First-principles data

## GaSi$_2$Se in P$\bar{3}$m1, (10$\bar{1}$0) facet
r2SCAN+rVV10 results
specific surface energy: 1.3 J/m²

## Ag$_2$SiTe$_3$ in Cc, (010) facet
r²SCAN results
specific surface energy: 0.3 J/m²

## ZnAlSiN3 in P21, (201) surface
r²SCAN results
specific surface energy: 2.1 J/m²

## monoclinic WMnSr2O6 (101) surface in No. 14
r²SCAN results
specific surface energy: 1.1 J/m²